First-principles data

Calculations on W14TaMo (I-42m) with LAK (remark: doubtful: it includes the strain energy of another functional's geometry) yield a mixing enthalpy with respect to P-4m2 W7Mo and P-4m2 W7Ta of -6.611 meV per atom.